According to r2SCAN meta-GGA, an O vacancy near the interface of SiO₂ on Si-strained Si₀.₇₅Ge₀.₂₅(110) (z = 0.7 Å into a-SiO₂ (z = 0 at interface 1), bonding neighbors: 2 Si) (remark: one site in one model; shallow levels aren't counted) has a defect charge q stable over the whole Si₀.₇₅Ge₀.₂₅ bandgap of 0.00 e.